With r²SCAN+rVV10, we obtain for (0001)-oriented wurtzite Al$_{0.67}$Sc$_{0.33}$N between shorted (110)-oriented palladium electrodes (8 cation layers, minority cation in zigzag chains, fcc Pd lattice-matched to the film, sharp interfaces, monodomain, interface at the head of P) (remark: not checked against measurements; the electrode is strained by up to 5.6%; an electrode reconstructed) a number of contacts from film Sc to electrode Pd, normalized by interface area of 15.7 per nm², a shortest Sc(film)–Pd(electrode) distance of 2.64 Å and a ⟨d⟩ of Sc(film)–Pd(electrode) contacts of 2.99 Å.